Calculated properties

Within r2SCAN, IrPdTi2 (P4/mmm, #123) is found to have a calculated Eg^SOC of 0.00 eV.